| formula | space group | case | method | remark | substitutional energy [eV] |
|---|---|---|---|---|---|
| In$_{4}$GaAlP$_{6}$ | P1, #1 | Mg incorporated on the In sublattice (site 1 of 4), 1 in 16 | vdW-DF2 | doubtful: it includes the strain energy of another functional's geometry | -0.6 |
| aluminum tantalate | Cmmm, #65 | Si incorporated on the Al sublattice, 1 in 4 | PBEsol | - | 1.4 |
| TiSiC$_{2}$ | P3m1, #156 | vanadium incorporated on the Ti sublattice (site 2 of 3), 1 in 12 | PET-OMat-S+D3(BJ) (machine-learned potential) | - | 0.3 |
| Li$_{4}$RhH$_{4}$ | I4/m, #87 | N incorporated on the H sublattice, 1 in 16 | r²SCAN | doubtful: it includes the strain energy of another functional's geometry | 0.0 |